Task: estimate the ωB97X-D3(BJ) result for the reactant complex of the gas-phase ligand exchange Mo(CH2CHCH2)Cp(CO)2 + Al(CH3)2Cl → MoCpCl(CO)2 + Al(CH2CHCH2)(CH3)2 (singlet).
Answer: length of the Mo–C bond that is cleaved in the reaction 2.19 Å, Mayer bond order for the molybdenum–carbon bond that undergoes cleavage in the reaction 1.97, length of the Al–Cl bond that is cleaved in the reaction 2.17 Å, Mayer bond order for the aluminum–chlorine bond that undergoes cleavage in the reaction 0.95, molybdenum–chlorine distance for the bond that the reaction forms 4.29 Å and Mayer bond index of the Mo-Cl bond that the reaction creates 0.00

Task: estimate the ωB97X-D3(BJ) result for the gas-phase protolysis MoH2(EtCp)2 + HCOOH → MoH2(EtCp)(HCOO) + EtCpH (EtCpH: 1-ethylcyclopentadiene).
Answer: r(Mo–C) of the reacting bond in the first reactant 2.22 Å, MBO(Mo–C) for the reacting bond in the first reactant 2.37, Hirshfeld atomic charge on molybdenum in reactant 1 0.35 e, H–O interatomic distance for the bond undergoing reaction in the second reactant 0.97 Å and H–O Mayer bond order in the second reactant (reacting bond) 0.95

Task: estimate the ωB97X-D3(BJ) result for the reactant complex of the gas-phase reaction Mo(MeCp)(CO)2(NO) + Si(NH2)4 → Mo(NHSi(NH2)3)(CO)2(NO) + MeCpH (singlet; second reactant: a molecular model of an amino group; surface modeled: silicon nitride; MeCpH: 1-methylcyclopentadiene).
Answer: length of the Mo–C bond that is cleaved in the reaction 2.32 Å, Mayer bond order for the molybdenum–carbon bond that undergoes cleavage in the reaction 1.82, length of the H–N bond that is cleaved in the reaction 1.01 Å, Mayer bond order for the hydrogen–nitrogen bond that undergoes cleavage in the reaction 0.92, molybdenum–nitrogen distance for the bond that the reaction forms 4.15 Å and Mayer bond index of the Mo-N bond that the reaction creates 0.00

Q: What does ωB97X-D3(BJ) give for the product complex of the gas-phase ligand exchange Mo(CH2CHCH2)Cp(CO)2 + SiH2Cl2 → MoHCp(CO)2 + SiHCl2CH2CHCH2 (multiplicity = 1)?
A: The length of the Mo–C bond that is cleaved in the reaction is 3.80 Å, the Mayer bond order for the molybdenum–carbon bond that undergoes cleavage in the reaction is 0.00, the length of the Si–H bond that is cleaved in the reaction is 1.82 Å, the Mayer bond order for the silicon–hydrogen bond that undergoes cleavage in the reaction is 0.30, the molybdenum–hydrogen distance for the bond that the reaction forms is 1.72 Å and the Mayer bond index of the Mo-H bond that the reaction creates is 0.54.